Simulation summary

r2SCAN on HSE06 geometries gives Sc on Hf's site next to Si on Hf's site in HfO2 [Pca21] (charge -2, spin 1/2, about C1 symmetry, nucleus: O with 3 Hf at 2.07 to 2.18 Å, 2.58 Å from the atom with the most spin) (remark: the electron may be partly the host's own) a quadrupole coupling eQVzz/h of ¹⁷O of 1.51 MHz and a net spin on the atom (in its Voronoi cell) of 0.032 electrons.
HSE06 gives an O–Ge defect pair (Oᵢ–Ge_{Al}) in corundum (alumina) (charge 0, spin 1/2, about C1 symmetry, nucleus: O with 3 Al at 1.83 to 2.03 Å and 1 Ge at 1.88 Å, 3.89 Å from the atom with the most spin) (remark: this charge is never the stable one; the sign means little, as η is near 1) a quadrupole coupling eQVzz/h of ¹⁷O of -3.64 MHz and a field-gradient asymmetry η of 0.94.